Computed values

At the DFT-HSE06 level, the (110) surface of WFePt2 in P4/mmm (7.7 Å film) shows a density of states within about 0.2 eV of the Fermi level of 0.460 states/eV per atom, a spin polarisation near the Fermi level of -32.82 % and a largest spin moment on one atom of 3.560 μB.

At the DFT-r2SCAN level, the (110) surface plane of yttrium telluride (Y5Te) in No. 123 (film 13.4 angstroms in thickness) shows a density of states within about 0.2 eV of the Fermi level of 1.379 states/eV per atom.

At the HISS level, Hf3Zr2CN4 in I4mm shows a density of states within about 0.2 eV of the Fermi level of 0.229 states/eV per atom.

According to rev-vdW-DF2, a (101)-cut slab of intermetallic Pt4Au (parent-cubic {531} orientation, thickness of about 10 Å, with replacement of the outermost platinum by palladium) has a density of states within about 0.2 eV of the Fermi level of 1.487 states/eV per atom.